Calculated properties

Calculations on tetragonal CaMnSb₂ [#139] (pressure: 8 GPa) with PBEsol0 yield a maximum spin magnetic moment on a single atom of 4.151 Bohr magnetons.